compound	space group	case	functional	result
Rb2AuCuSe2	C2/m	+1% uniaxial strain along [100]	r2SCAN	calculated smallest direct gap 1.726 eV
LaNiON	Pmmm	-	LDA	density of states N(E) averaged over approximately E<sub>F</sub> ± 0.4 eV 0.593 states/eV per atom
MgCd3Se2Te2	Cmm2	-	PBEsol	E<sub>form</sub> -0.59 eV/atom
RuCu<sub>8</sub>	I4/mmm	-	PBEsol	lowest optical phonon frequency at Γ (imaginary shown as negative) 143.3 1/cm